Simulation summary

With hybrid DFT (HSE06), we obtain for Ir₄BiSb₃Se₄ [#146] a median energy of the optical transitions of 4.391 eV and an energy of mixing from IrBiSe and IrSbSe in the P213 structure of 4.601 meV/atom.

With HSE06+BSE, we obtain for beta-cristobalite silicon(IV) oxide [I$\bar{4}$2d, no. 122] a median energy of the optical transitions of 11.40 eV.

With rev-vdW-DF2, we obtain for monoclinic GaAgP$_{2}$Se$_{6}$ [C2, no. 5] a median energy of the optical transitions of 3.620 eV.

With DFT-PBEsol, we obtain for rhombohedral tellurium(VI) oxide (TeO$_{3}$) [R$\bar{3}$c, no. 167] a median energy of the optical transitions of 6.386 eV.

Calculations on monoclinic In$_{2}$Mg$_{4}$LiNaSe$_{8}$ [Pm, no. 6] with DFT-PBEsol yield a median energy of the optical transitions of 5.355 eV and an energy of mixing from NaMg2InSe4 and LiMg2InSe4 in the Ama2 structure of 4.226 meV/atom.

With hybrid DFT (HSE06), we obtain for PbMgSnSe3 [C2] a median energy of the optical transitions of 3.527 eV.

Calculations on orthorhombic GaAlMgGeN$_{4}$ [Ima2, no. 46] with mTASK yield a median energy of the optical transitions of 9.558 eV.

With B1WC, we obtain for monoclinic Zn$_{4}$S$_{3}$Te [Cm, no. 8] a median energy of the optical transitions of 6.519 eV.

Calculations on monoclinic VAgLi$_{2}$S$_{3}$Se [Cm, no. 8] with DFT (r2SCAN) yield a median energy of the optical transitions of 4.803 eV and an energy of mixing from Ag3VS3Se and Li3VS3Se in the R3m structure of -12.01 meV/atom.

With DFT-PBEsol, we obtain for orthorhombic AlGa$_{2}$BiN$_{4}$ [Ama2, no. 40] a median energy of the optical transitions of 4.959 eV.

With hybrid DFT (HSE06), we obtain for orthorhombic MgSn$_{2}$O$_{3}$ [Pmn2$_{1}$, no. 31] a median energy of the optical transitions of 5.003 eV.

With DFT (r2SCAN), we obtain for triclinic Bi$_{4}$O$_{7}$ [P$\bar{1}$, no. 2] a median energy of the optical transitions of 6.047 eV.